| Crystal | Symmetry | System | Functional | Result |
|---|---|---|---|---|
| MgZrPt4Ga2 | Amm2 | +1% biaxial strain in the (001) plane | r²SCAN | density of states within about 0.2 eV of the Fermi energy 0.337 states/eV per atom; strain-induced change in total energy 2.063 meV/atom; ⟨σ∥⟩ (tension positive) 2.018 GPa |
| ZrV2C | Cmcm, no. 63 | under biaxial strain of +1.2% in the (010) plane | v2-sregTM | density of states within about 0.2 eV of the Fermi energy 0.751 states/eV per atom |